## Rh12 Sn7 Sr2 (space group P-6)
r2SCAN meta-GGA results
volume: 18.6 Å³/atom

## Ag1 Cu1 La2 (space group Pmn21)
r2SCAN meta-GGA results
volume: 26.8 Å³/atom

## PtAu5Zn8 (space group I-4)
r2SCAN meta-GGA results
volume: 16.2 Å³/atom

## Ag1 Cl6 Mn2 Na1 (space group R3)
r2SCAN+U results
volume: 22.7 Å³/atom